At the r2SCAN level, zinc on an osmium site at an I2-type (0001) stacking fault in Os (No. 194) (remark: this method missed its lab check; the reference site may not be converged) shows a change in the fault energy per 1% of sites (estimated for a dilute random solution) of -31.8 mJ/m².
According to HSE06, wurtzite AlN with 4.17% Be and 4.17% Zr on the cation sublattice (cell and ions relaxed to zero stress, single Al44Be2Zr2N48 SQS cell) (remark: the same calculation in r2SCAN+rVV10 missed its lab check) has an electromechanical coupling kt² of 8.4 %.
At the CCSD(T)//ωB97X-D3(BJ) level, the dissociation of an isolated InFBr molecule into InF and Br⁻ upon capture of a free electron (remark: not checked against measurements) shows a thermochemical threshold energy at 0 K of -2.10 eV.
At the ωB97M-V//ωB97X-D3(BJ) level, gaseous IrO2F (name: fluorodioxoiridium) (remark: not checked against measurements; the double hybrid and the other functionals disagree) shows a vertical ionization energy of 11.14 eV.
According to ωB97X-D3(BJ), gaseous InCl(NH3)⁺ (doublet, cation of: amminechloroindium) has a zero-point energy of 1.073 eV, a lowest harmonic wavenumber of 34 cm-1 and a highest harmonic wavenumber of 3566 cm-1.
According to PBE0-D3(BJ)//ωB97X-D3(BJ), the gas-phase dissociation TeMe(SH) → Te(SH) + CH3 (remark: not checked against measurements) has a bond dissociation energy at 0 K of 2.15 eV.
At the PBEsol on HSE06 geometries level, the point defect v_Hf in HfZrO4 (No. 7) (polar orthorhombic phase, Hf and Zr in alternate (001) planes, charge -3, spin 1/2, about C1 symmetry, nucleus: Hf with 7 O at 2.02 to 2.24 Å, 2.11 Å from the atom with the most spin) (remark: this charge is never the stable one; the isotropic part lacks core polarization) shows an isotropic ¹⁷⁷Hf hyperfine coupling a of -17.2 MHz and an axial ¹⁷⁷Hf hyperfine coupling b (A∥ = a + 2b) of 1.51 MHz.
At the a collision-limit estimate on ωB97M(2)//PBE0-D3(BJ) level, the gas-phase reaction Cd(OH)2 → Cd(OH) + OH (remark: not checked against measurements) shows a log10 of an upper bound on the high-pressure rate constant in s⁻¹ (200 °C) of -20.5, a log10 of an upper bound on the high-pressure rate constant in s⁻¹ (300 °C) of -13.9 and a log10 of an upper bound on the high-pressure rate constant in s⁻¹ (400 °C) of -9.3.